Relaxed structures from a DFT study of these cases:
- a C vacancy with added 2 H near the interface of nitrided SiO2 on the polar faces of 4H-SiC
- a C vacancy near the interface of nitrided SiO2 on the polar faces of 4H-SiC

They can include metastable forms and reference structures, such as a clean host or a free molecule. Learned potentials proposed many of the starting structures, and made any amorphous part.

A periodic cell (C82H5N13O62Si122, charge +2), relaxed in r2SCAN:
284
Lattice="11.0972 0 0 -0.4268 11.089 0 -0.4669 -0.38 26.8402" pbc="T T T"
C 7.976 0.709 0.54
C 2.017 2.068 0.708
C 6.337 6.521 0.75
C 3.279 7.295 0.688
C 0.201 7.958 0.679
C 10.121 2.947 0.789
N 4.996 1.386 0.92
C 1.209 5.069 0.858
N 8.365 8.795 0.884
N 5.398 9.575 0.863
N 2.442 10.259 0.94
N 10.534 10.98 0.893
N 7.086 3.615 0.971
N 4.185 4.293 0.972
N 9.243 5.833 1.008
Si 7.095 10.017 1.239
Si 1.567 0.334 1.342
Si 9.717 1.145 1.291
Si 6.673 1.909 1.337
Si 3.748 2.597 1.345
Si 5.021 7.859 1.262
Si 1.986 8.559 1.317
Si 10.037 9.297 1.278
Si 4.131 10.766 1.344
Si 0.755 3.342 1.408
Si 8.77 4.143 1.417
Si 5.835 4.785 1.425
Si 2.937 5.524 1.416
Si 8.042 7.084 1.393
Si -0.165 6.259 1.454
C 1.566 0.389 3.242
C 9.669 1.142 3.204
C 6.699 1.864 3.239
C 4.987 7.78 3.192
C 1.986 8.505 3.224
C 10.116 9.247 3.203
C 7.12 10.035 3.182
C 4.134 10.741 3.243
C 3.704 2.601 3.252
C 0.736 3.348 3.282
C 8.823 4.096 3.294
C 5.848 4.835 3.3
C 2.875 5.572 3.293
C -0.127 6.298 3.314
C 7.973 7.065 3.277
Si 6.692 8.305 3.846
Si 3.704 9.012 3.842
Si 0.711 9.746 3.848
Si 8.828 10.495 3.829
Si 6.269 0.148 3.861
Si 3.28 0.88 3.865
Si 0.282 1.621 3.853
Si 8.395 2.362 3.874
Si 5.418 3.097 3.885
Si 2.445 3.837 3.897
Si 10.537 4.572 3.907
Si 7.549 5.337 3.909
Si 4.577 6.071 3.892
Si 1.584 6.795 3.892
Si 9.682 7.547 3.892
C 0.274 1.632 5.747
C 6.268 0.144 5.781
C 3.281 0.883 5.772
C 8.397 2.361 5.78
C 5.423 3.1 5.786
C 2.439 3.843 5.794
C 10.538 4.584 5.799
C 7.55 5.333 5.8
C 4.574 6.07 5.792
C 1.581 6.8 5.8
C 9.681 7.546 5.79
C 6.688 8.288 5.769
C 3.706 9.009 5.767
C 0.717 9.747 5.759
C 8.827 10.488 5.75
Si 1.551 0.402 6.319
Si 9.673 1.123 6.368
Si 6.695 1.868 6.403
Si 3.721 2.609 6.39
Si 0.722 3.352 6.383
Si 8.823 4.094 6.393
Si 5.847 4.83 6.407
Si 2.872 5.57 6.401
Si -0.136 6.316 6.399
Si 7.973 7.056 6.405
Si 4.992 7.787 6.403
Si 2.002 8.524 6.384
Si 10.108 9.265 6.39
Si 7.122 10.002 6.391
Si 4.133 10.736 6.372
C 1.533 0.42 8.194
C 9.671 1.118 8.263
C 6.692 1.862 8.313
C 3.727 2.607 8.289
C 0.723 3.357 8.281
C 8.821 4.097 8.28
C 5.846 4.823 8.31
C 2.877 5.572 8.295
C -0.131 6.326 8.293
C 7.981 7.049 8.313
C 4.993 7.778 8.315
C 2.005 8.531 8.334
C 10.117 9.268 8.305
C 7.119 9.996 8.303
C 4.125 10.731 8.316
Si 2.367 10.305 8.749
Si 2.018 2.109 8.842
Si -0.141 -0.089 8.888
Si 7.976 0.63 8.922
Si 4.986 1.364 8.931
Si 10.083 2.848 8.853
Si 7.126 3.593 8.93
Si 4.147 4.33 8.939
Si 1.163 5.109 8.88
Si 9.27 5.811 8.927
Si 6.279 6.542 8.94
Si 3.297 7.283 8.949
Si 0.296 8.037 8.944
Si 8.411 8.772 8.933
Si 5.418 9.488 8.937
H 2.013 10.654 10.272
C 2.048 2.084 10.724
C 10.087 2.834 10.713
C -0.116 -0.097 10.819
C 7.989 0.617 10.834
C 4.96 1.297 10.847
C 7.139 3.574 10.835
C 1.18 5.11 10.754
C 9.296 5.802 10.841
C 6.302 6.52 10.846
C 8.449 8.765 10.839
C 4.164 4.295 10.86
C 3.325 7.223 10.872
C 0.347 8.055 10.874
C 5.455 9.44 10.854
Si 0.718 3.356 11.149
Si 9.691 1.157 11.442
Si 8.87 4.059 11.446
Si 1.442 0.553 11.524
Si 6.711 1.853 11.462
Si 3.712 2.58 11.478
Si 5.881 4.801 11.492
Si 2.865 5.487 11.51
Si -0.1 6.264 11.512
Si 8.012 7.035 11.451
Si 5.03 7.706 11.521
Si 10.142 9.278 11.498
H 2.931 9.713 11.456
Si 7.17 9.98 11.476
Si 2.038 8.292 11.621
Si 4.333 10.68 11.591
C 0.751 3.311 12.876
C 9.74 1.154 13.339
C 6.699 1.862 13.327
C 8.021 7.041 13.313
C 1.636 0.371 13.449
C 3.706 2.586 13.377
C 8.917 4.034 13.365
C 5.924 4.809 13.405
C 2.844 5.472 13.448
C 4.998 7.694 13.438
C 2.002 8.433 13.442
C 10.136 9.297 13.398
C 7.137 9.989 13.363
C 4.181 10.678 13.42
C -0.104 6.234 13.464
Si 0.36 1.827 13.902
Si 8.421 2.347 13.949
Si 2.232 3.707 13.905
Si -0.364 4.363 13.916
Si 7.681 5.315 13.947
Si 6.306 0.147 14.008
Si 3.371 0.875 14.025
Si 5.443 3.112 14.019
Si 9.693 7.565 13.985
Si 6.731 8.239 14.003
Si 3.728 8.937 13.998
Si 8.827 10.538 13.975
Si 4.577 5.932 14.084
Si 0.735 9.699 14.096
Si 1.585 6.677 14.154
C 0.759 3.266 15.204
H 6.733 8.241 15.481
O 3.655 0.949 15.642
O 8.414 2.184 15.582
O 7.974 5.44 15.553
O 3.515 8.913 15.607
O 8.579 10.74 15.6
N 6.329 0.404 15.731
O 4.566 5.662 15.713
N 9.518 7.77 15.685
N 5.386 3.09 15.769
N 0.758 9.411 15.831
N 1.657 6.768 15.907
Si 7.954 0.754 16.243
Si 5.07 1.455 16.333
H 0.743 3.217 16.291
Si 2.151 8.416 16.349
Si 9.001 6.31 16.461
O 10.378 5.433 16.704
Si -0.613 8.772 16.728
Si 5.027 4.486 16.768
Si 0.621 6.237 17.227
O 6.145 5.168 17.724
O 0.043 7.677 17.738
O 7.942 0.876 17.811
O 3.921 3.919 17.841
O 8.233 6.771 17.768
O 9.769 9.692 17.838
O 4.909 1.511 17.937
O 2.599 8.413 17.867
O 1.169 5.641 18.641
Si 6.885 6.348 18.552
O 5.964 7.673 18.698
O 0.297 0.638 18.834
Si 4 2.588 18.789
O 2.521 1.983 18.989
Si 10.024 10.464 19.242
Si 7.632 0.38 19.321
O 6.037 10.338 19.334
Si 2.48 8.85 19.411
O 2.091 10.418 19.401
Si 1.729 0.733 19.599
O 9.015 -0.258 19.812
Si 5.551 8.832 19.762
O 7.447 5.804 19.951
O 3.963 8.767 20.026
O 10.15 6.213 20.13
Si 0.691 6.363 20.067
O 1.439 7.824 20.122
O 7.424 1.734 20.167
O 4.644 2.826 20.234
O -0.362 9.792 20.567
Si 8.814 5.521 20.778
O 8.936 3.895 20.892
O 1.41 0.856 21.193
O 6.256 8.437 21.152
Si 7.93 2.711 21.374
O 1.203 5.627 21.413
Si 5.133 2.624 21.763
Si 0.21 10.655 21.846
O 6.557 3.383 21.934
O 5.425 1.074 22.154
O 8.577 6.158 22.232
O 7.576 10.441 22.169
O 8.671 1.836 22.521
Si 6.602 9.208 22.516
O 10.521 0.013 22.786
O 3.98 3.131 22.758
O 1.267 9.887 22.805
Si 8.971 0.321 23.014
Si 1.299 5.778 23.017
O 5.29 9.802 23.241
O 2.357 6.921 23.445
Si 5.267 0.232 23.528
Si 7.726 6.624 23.502
O 7.337 8.178 23.477
O 1.827 4.374 23.589
O 6.393 5.716 23.663
O -0.098 6.139 23.734
O 3.709 0.225 23.874
Si 3.188 3.663 24.052
Si 2.032 10.351 24.164
O 8.622 0.007 24.582
O 4.591 7.321 24.723
O 6.131 0.862 24.771
O 4.206 4.678 24.797
Si 5.299 5.862 24.83
O 8.629 6.538 24.822
Si 2.993 7.525 24.792
O 2.57 9.057 24.949
O 1.495 0.126 25.128
O 2.657 2.526 25.078
Si 10.121 6.057 25.088
O -0.06 2.161 25.2
O 8.257 2.373 25.345
Si 7.591 0.869 25.5
O 9.98 4.475 25.461
Si 1.418 1.653 25.666
Si 9.726 2.915 25.803
O 2.514 6.697 26.118
O -0.29 7.15 26.117
O 6.142 5.857 26.208
H 0.789 4.699 26.608

A periodic cell (C82H5N13O62Si122, charge +1, net moment 1 μB), relaxed in r2SCAN:
284
Lattice="11.0972 0 0 -0.4268 11.089 0 -0.4669 -0.38 26.8402" pbc="T T T"
C 7.996 0.706 0.539
C 2.036 2.063 0.711
C 6.354 6.519 0.749
C 3.297 7.291 0.687
C 0.22 7.952 0.681
C 10.14 2.944 0.792
N 5.017 1.384 0.917
C 1.227 5.062 0.861
N 8.388 8.788 0.879
N 5.418 9.57 0.857
N 2.461 10.254 0.936
N 10.554 10.975 0.893
N 7.108 3.615 0.966
N 4.206 4.29 0.969
N 9.264 5.828 1.005
Si 7.118 10.011 1.238
Si 1.587 0.328 1.349
Si 9.739 1.14 1.297
Si 6.693 1.91 1.338
Si 3.768 2.594 1.349
Si 5.041 7.856 1.264
Si 2.005 8.554 1.32
Si 10.058 9.292 1.284
Si 4.152 10.763 1.345
Si 0.774 3.337 1.417
Si 8.79 4.14 1.423
Si 5.855 4.782 1.428
Si 2.956 5.519 1.418
Si 8.062 7.08 1.395
Si -0.145 6.254 1.46
C 1.589 0.382 3.243
C 9.695 1.138 3.207
C 6.724 1.865 3.231
C 5.009 7.774 3.187
C 2.005 8.5 3.221
C 10.139 9.242 3.204
C 7.147 10.03 3.172
C 4.158 10.738 3.237
C 3.725 2.598 3.251
C 0.757 3.34 3.289
C 8.845 4.094 3.296
C 5.869 4.831 3.299
C 2.895 5.567 3.291
C -0.107 6.291 3.316
C 7.994 7.06 3.275
Si 6.301 0.147 3.849
Si 6.713 8.301 3.846
Si 3.726 9.007 3.84
Si 8.853 10.49 3.832
Si 3.3 0.876 3.87
Si 0.31 1.611 3.87
Si 8.421 2.359 3.879
Si 5.438 3.093 3.888
Si 2.465 3.833 3.905
Si 10.56 4.566 3.918
Si 7.569 5.332 3.914
Si 4.596 6.066 3.895
Si 1.604 6.789 3.897
Si 9.703 7.542 3.898
Si 0.734 9.742 3.857
C 6.314 0.147 5.745
C 8.857 10.484 5.747
C 3.306 0.878 5.769
C 0.309 1.616 5.768
C 8.428 2.358 5.779
C 5.443 3.095 5.786
C 2.459 3.838 5.798
C 10.563 4.575 5.806
C 7.569 5.328 5.801
C 4.592 6.065 5.789
C 1.602 6.793 5.795
C 9.702 7.541 5.793
C 6.71 8.286 5.763
C 3.731 9.006 5.751
C 0.742 9.74 5.763
Si 4.187 10.739 6.339
Si 1.589 0.381 6.361
Si 9.702 1.115 6.383
Si 6.724 1.865 6.398
Si 3.737 2.602 6.402
Si 0.748 3.34 6.405
Si 8.846 4.09 6.401
Si 5.863 4.826 6.413
Si 2.89 5.566 6.41
Si -0.114 6.311 6.409
Si 7.991 7.053 6.41
Si 5.01 7.784 6.4
Si 2.027 8.515 6.388
Si 10.133 9.262 6.402
Si 7.151 10.002 6.384
C 4.212 10.742 8.214
C 1.589 0.376 8.255
C 9.703 1.109 8.271
C 6.721 1.867 8.299
C 3.736 2.6 8.296
C 0.746 3.337 8.3
C 8.838 4.096 8.282
C 5.854 4.821 8.31
C 2.888 5.568 8.301
C -0.114 6.322 8.298
C 7.992 7.047 8.312
C 5.006 7.777 8.304
C 2.031 8.521 8.312
C 10.138 9.266 8.311
C 7.152 9.996 8.289
Si 2.504 10.275 8.744
Si -0.11 -0.1 8.932
Si 7.996 0.632 8.924
Si 5.013 1.364 8.911
Si 2.038 2.073 8.893
Si 10.098 2.843 8.867
Si 7.139 3.596 8.931
Si 4.151 4.325 8.948
Si 1.173 5.097 8.895
Si 9.28 5.812 8.933
Si 6.283 6.544 8.941
Si 8.428 8.772 8.936
Si 5.449 9.493 8.908
Si 3.303 7.286 8.951
Si 0.317 8.04 8.952
H 2.863 10.38 10.234
C 10.075 2.838 10.723
C 7.965 0.632 10.828
C 4.965 1.324 10.825
C 2.032 2.014 10.774
C 7.129 3.588 10.832
C 1.166 5.097 10.765
C 9.277 5.807 10.842
C 6.275 6.531 10.844
C 8.425 8.769 10.839
C 5.452 9.453 10.823
C -0.175 -0.086 10.85
C 4.139 4.308 10.866
C 3.284 7.278 10.871
C 0.311 8.048 10.875
Si 0.715 3.325 11.174
Si 9.66 1.161 11.449
Si 6.684 1.863 11.445
Si 8.856 4.067 11.447
Si 7.988 7.043 11.449
Si 3.691 2.572 11.481
Si 5.859 4.81 11.488
Si 2.84 5.522 11.511
Si -0.118 6.272 11.509
Si 4.998 7.738 11.505
Si 10.109 9.282 11.499
Si 7.14 9.995 11.46
H 1.75 10.204 11.524
Si 4.252 10.673 11.495
Si 1.983 8.397 11.626
Si 1.401 0.461 11.655
C 0.715 3.32 12.901
C 6.66 1.881 13.314
C 7.989 7.057 13.315
C 7.096 10.008 13.348
C 9.697 1.177 13.351
C 3.67 2.603 13.387
C 8.884 4.051 13.368
C 5.892 4.827 13.403
C 2.814 5.499 13.449
C 4.96 7.72 13.427
C 10.102 9.314 13.41
C 4.105 10.701 13.368
C -0.137 6.255 13.461
C 1.949 8.465 13.459
C 1.534 0.44 13.597
Si 8.379 2.362 13.943
Si 2.195 3.734 13.913
Si -0.396 4.392 13.919
Si 7.648 5.331 13.943
Si 6.245 0.163 13.964
Si 3.308 0.894 14.04
Si 0.311 1.865 13.972
Si 5.406 3.126 14.009
Si 9.662 7.582 13.985
Si 6.692 8.262 13.989
Si 3.677 8.967 13.973
Si 8.786 10.557 13.967
Si 4.546 5.956 14.075
Si 1.551 6.705 14.145
Si 0.689 9.74 14.142
C 0.706 3.334 15.228
H 6.702 8.263 15.469
O 8.365 2.193 15.581
O 7.94 5.452 15.555
O 3.486 8.931 15.595
O 8.541 10.741 15.598
N 6.288 0.406 15.703
O 3.631 0.959 15.654
O 4.547 5.68 15.712
N 9.496 7.772 15.694
N 5.363 3.102 15.764
N 1.624 6.775 15.909
N 0.728 9.414 15.872
Si 7.909 0.754 16.219
Si 5.049 1.464 16.319
H 0.688 3.322 16.317
Si 2.131 8.421 16.343
Si 8.971 6.317 16.46
O 10.341 5.439 16.728
Si -0.639 8.765 16.744
Si 5.004 4.495 16.756
Si 0.594 6.241 17.224
O 6.119 5.169 17.729
O 7.897 0.865 17.793
O 3.903 3.928 17.841
O 8.205 6.779 17.772
O 0.014 7.672 17.761
O 4.904 1.52 17.93
O 2.592 8.399 17.863
O 9.731 9.683 17.854
O 1.154 5.64 18.638
Si 6.861 6.348 18.552
O 5.937 7.669 18.711
O 0.282 0.637 18.826
Si 3.988 2.591 18.775
O 2.51 1.981 18.974
Si 10.002 10.471 19.24
Si 7.609 0.386 19.306
O 6.023 10.334 19.347
Si 2.465 8.845 19.401
O 2.073 10.413 19.389
Si 1.718 0.732 19.581
O 9 -0.224 19.812
Si 5.531 8.831 19.771
O 7.43 5.805 19.953
O 3.943 8.772 20.035
O 10.137 6.211 20.13
Si 0.678 6.364 20.057
O 1.425 7.826 20.124
O 7.395 1.741 20.153
O 4.622 2.818 20.23
O -0.384 9.802 20.57
Si 8.801 5.518 20.77
O 8.923 3.891 20.88
O 1.407 0.861 21.178
O 6.234 8.434 21.162
Si 7.912 2.71 21.358
O 1.193 5.628 21.407
Si 5.123 2.62 21.753
Si 0.206 10.667 21.839
O 6.543 3.387 21.923
O 5.429 1.074 22.155
O 8.575 6.146 22.231
O 7.589 10.423 22.164
O 8.65 1.832 22.506
Si 6.604 9.202 22.52
O 10.523 0.035 22.784
O 3.975 3.125 22.755
O 1.265 9.899 22.798
Si 8.968 0.322 23.005
Si 1.297 5.777 23.009
O 5.304 9.808 23.256
O 2.358 6.916 23.439
Si 5.276 0.239 23.535
Si 7.73 6.614 23.503
O 7.338 8.168 23.476
O 1.826 4.372 23.58
O 6.398 5.706 23.663
O -0.097 6.138 23.732
O 3.716 0.226 23.873
Si 3.187 3.662 24.048
Si 2.036 10.353 24.158
O 8.621 0.006 24.573
O 4.596 7.317 24.706
O 6.139 0.872 24.775
O 4.206 4.678 24.789
Si 5.302 5.859 24.828
O 8.635 6.53 24.821
Si 2.997 7.522 24.786
O 2.574 9.055 24.933
O 1.504 0.125 25.127
O 2.661 2.526 25.075
Si 10.129 6.053 25.092
O -0.048 2.157 25.202
O 8.275 2.37 25.344
Si 7.602 0.87 25.504
O 9.993 4.47 25.459
Si 1.428 1.649 25.673
Si 9.741 2.912 25.81
O 2.527 6.698 26.115
O -0.28 7.147 26.116
O 6.146 5.857 26.203
H 0.803 4.69 26.61

A periodic cell (C82H5N13O62Si122, charge -1, net moment 1 μB), relaxed in r2SCAN:
284
Lattice="11.0972 0 0 -0.4268 11.089 0 -0.4669 -0.38 26.8402" pbc="T T T"
C 7.981 0.708 0.532
C 2.022 2.067 0.702
C 6.337 6.523 0.749
C 3.283 7.295 0.685
C 0.204 7.956 0.677
C 10.124 2.947 0.785
C 1.212 5.067 0.847
N 5.002 1.384 0.908
N 8.37 8.791 0.874
N 5.403 9.571 0.853
N 2.446 10.256 0.926
N 10.538 10.977 0.882
N 7.09 3.615 0.958
N 4.191 4.292 0.957
N 9.245 5.831 0.993
Si 7.1 10.012 1.248
Si 1.572 0.33 1.35
Si 9.723 1.141 1.298
Si 6.676 1.91 1.343
Si 5.024 7.859 1.276
Si 1.991 8.557 1.323
Si 10.041 9.295 1.288
Si 3.755 2.596 1.352
Si 0.76 3.342 1.413
Si 8.772 4.143 1.424
Si 5.838 4.783 1.43
Si 2.942 5.521 1.416
Si 8.045 7.083 1.4
Si 4.136 10.764 1.351
Si -0.163 6.257 1.456
C 1.573 0.386 3.232
C 9.675 1.139 3.196
C 6.706 1.863 3.229
C 3.711 2.599 3.242
C 4.992 7.778 3.188
C 1.99 8.501 3.214
C 10.12 9.245 3.196
C 7.126 10.034 3.174
C 4.141 10.739 3.233
C 0.742 3.344 3.273
C 8.827 4.095 3.287
C 5.853 4.835 3.292
C 2.881 5.568 3.279
C -0.125 6.294 3.302
C 7.977 7.063 3.271
Si 8.834 10.493 3.841
Si 6.276 0.147 3.868
Si 3.286 0.877 3.875
Si 0.29 1.616 3.863
Si 8.403 2.359 3.883
Si 5.423 3.096 3.893
Si 2.45 3.833 3.903
Si 10.543 4.568 3.914
Si 7.553 5.335 3.919
Si 4.58 6.069 3.901
Si 1.587 6.786 3.892
Si 9.687 7.545 3.901
Si 6.696 8.304 3.858
Si 3.709 9.011 3.853
Si 0.717 9.743 3.859
C 0.284 1.624 5.739
C 0.724 9.741 5.748
C 8.833 10.485 5.746
C 6.278 0.145 5.764
C 3.289 0.881 5.76
C 8.408 2.357 5.773
C 5.431 3.099 5.778
C 2.445 3.836 5.781
C 10.544 4.576 5.788
C 7.555 5.331 5.796
C 4.577 6.069 5.786
C 1.583 6.783 5.771
C 9.687 7.544 5.784
C 6.692 8.289 5.764
C 3.71 9.008 5.753
Si 1.564 0.393 6.348
Si 9.687 1.117 6.39
Si 6.705 1.865 6.414
Si 3.726 2.603 6.404
Si 0.731 3.341 6.397
Si 8.831 4.089 6.404
Si 5.85 4.83 6.421
Si 2.872 5.563 6.409
Si -0.13 6.308 6.405
Si 7.978 7.057 6.418
Si 4.991 7.791 6.419
Si 2.003 8.502 6.386
Si 10.119 9.266 6.409
Si 7.125 10.005 6.408
Si 4.143 10.738 6.39
C 1.56 0.403 8.194
C 9.692 1.109 8.267
C 6.706 1.867 8.299
C 3.734 2.606 8.277
C 0.734 3.342 8.272
C 8.829 4.095 8.273
C 5.849 4.829 8.307
C 2.875 5.559 8.284
C -0.132 6.313 8.28
C 7.983 7.055 8.308
C 4.988 7.787 8.31
C 2.002 8.487 8.263
C 10.126 9.269 8.301
C 7.121 10.002 8.3
C 4.141 10.739 8.28
Si 2.393 10.243 8.773
Si -0.097 -0.093 8.941
Si 7.99 0.636 8.938
Si 4.996 1.372 8.947
Si 2.034 2.084 8.882
Si 10.097 2.842 8.866
Si 7.133 3.598 8.938
Si 4.144 4.325 8.95
Si 1.162 5.093 8.891
Si 9.27 5.812 8.932
Si 6.272 6.558 8.947
Si 0.301 8.027 8.947
Si 8.416 8.786 8.947
Si 3.284 7.275 8.957
Si 5.405 9.51 8.969
H 2.025 10.322 10.218
C 2.049 2.091 10.736
C 10.094 2.841 10.714
C -0.045 -0.081 10.846
C 8.007 0.642 10.832
C 5.022 1.397 10.833
C 7.152 3.61 10.83
C 1.164 5.102 10.754
C 9.277 5.808 10.832
C 6.282 6.56 10.841
C 8.432 8.797 10.839
C 4.16 4.315 10.857
C 3.289 7.204 10.86
C 0.292 8.015 10.857
C 5.388 9.519 10.862
Si 0.74 3.326 11.161
H 2.943 9.552 11.327
Si 9.75 1.14 11.437
Si 6.715 1.879 11.444
Si 8.874 4.071 11.436
Si 8 7.063 11.437
Si 3.711 2.59 11.46
Si 5.872 4.83 11.475
Si 2.854 5.508 11.489
Si -0.113 6.276 11.489
Si 4.978 7.771 11.488
Si 10.157 9.308 11.478
Si 7.107 10.014 11.457
Si 4.028 10.808 11.544
Si 1.759 0.385 11.591
Si 1.991 8.385 11.575
C 0.739 3.323 12.889
C 9.733 1.177 13.336
C 6.693 1.887 13.32
C 8.006 7.064 13.306
C 3.692 2.603 13.387
C 8.906 4.057 13.357
C 5.908 4.836 13.392
C 2.83 5.495 13.436
C -0.125 6.253 13.448
C 4.971 7.728 13.417
C 10.129 9.317 13.398
C 7.121 10.016 13.352
C 4.149 10.715 13.443
C 1.966 8.45 13.452
C 1.578 0.439 13.625
Si 0.361 1.843 13.938
Si 8.417 2.363 13.923
Si 2.216 3.733 13.902
Si -0.369 4.388 13.904
Si 7.665 5.335 13.922
Si 8.819 10.561 13.947
Si 6.266 0.161 13.971
Si 5.428 3.13 13.989
Si 4.556 5.968 14.05
Si 9.686 7.588 13.96
Si 6.702 8.271 13.97
Si 3.692 8.981 13.966
Si 3.335 0.888 14.07
Si 1.567 6.709 14.116
Si 0.726 9.75 14.11
C 0.727 3.342 15.213
O 7.942 5.456 15.545
H 6.716 8.257 15.453
O 8.418 2.208 15.571
O 3.505 8.903 15.598
O 8.581 10.748 15.591
N 6.337 0.429 15.722
O 3.663 1.003 15.698
O 4.563 5.697 15.7
N 9.517 7.768 15.682
N 5.402 3.122 15.759
N 1.625 6.755 15.901
N 0.749 9.404 15.867
Si 7.959 0.772 16.2
Si 5.097 1.487 16.317
H 0.711 3.335 16.302
Si 2.14 8.4 16.314
Si 8.979 6.32 16.437
Si 5.015 4.507 16.726
O 10.332 5.431 16.746
Si -0.614 8.758 16.724
Si 0.596 6.234 17.204
O 6.115 5.176 17.732
O 7.969 0.886 17.786
O 3.91 3.942 17.825
O 8.213 6.785 17.758
O 0.018 7.663 17.763
O 2.598 8.371 17.85
O 9.752 9.675 17.849
O 4.964 1.553 17.942
Si 6.867 6.359 18.524
O 1.151 5.636 18.635
Si 4.009 2.607 18.75
O 5.945 7.685 18.692
O 0.283 0.65 18.828
O 2.536 1.976 18.958
Si 10.009 10.471 19.222
Si 7.635 0.397 19.276
O 6.04 10.352 19.32
Si 2.472 8.841 19.369
O 2.068 10.407 19.362
Si 1.731 0.733 19.555
Si 5.538 8.851 19.738
O 9.01 -0.23 19.814
O 7.426 5.827 19.942
Si 0.677 6.377 20.035
O 3.951 8.797 20.014
O 7.406 1.742 20.144
O 10.134 6.232 20.133
O 1.44 7.83 20.124
O 4.612 2.848 20.226
O -0.376 9.806 20.562
Si 8.795 5.534 20.752
O 8.919 3.905 20.867
O 6.24 8.457 21.136
O 1.43 0.861 21.161
Si 7.914 2.718 21.343
O 1.18 5.64 21.396
Si 5.12 2.632 21.738
Si 0.212 10.678 21.82
O 6.544 3.391 21.913
O 5.421 1.084 22.139
O 8.563 6.148 22.222
O 7.591 10.436 22.167
O 8.652 1.846 22.498
Si 6.601 9.214 22.499
O 10.528 0.056 22.765
O 3.979 3.132 22.755
O 1.261 9.908 22.791
Si 8.973 0.338 22.999
Si 1.283 5.786 22.995
O 5.296 9.816 23.231
O 2.336 6.931 23.434
Si 5.273 0.246 23.517
Si 7.719 6.619 23.492
O 7.323 8.172 23.457
O 1.823 4.383 23.561
O 6.388 5.71 23.658
O -0.11 6.136 23.725
O 3.714 0.236 23.862
Si 3.179 3.67 24.04
Si 2.032 10.366 24.148
O 8.629 0.02 24.567
O 4.583 7.325 24.675
O 6.142 0.871 24.755
O 4.194 4.688 24.781
Si 5.29 5.871 24.823
O 8.625 6.542 24.808
Si 2.986 7.532 24.778
O 2.572 9.068 24.921
O 1.497 0.138 25.11
O 2.645 2.535 25.061
Si 10.116 6.058 25.089
O -0.06 2.167 25.193
O 8.262 2.374 25.334
O 9.972 4.473 25.444
Si 7.598 0.87 25.504
Si 1.416 1.658 25.672
Si 9.727 2.916 25.81
O 2.525 6.708 26.106
O -0.293 7.154 26.105
O 6.127 5.879 26.197
H 0.791 4.697 26.598
